Mg3CdTeS3 in R3m
functional: rSCAN
volume: 25.6 Å³/atom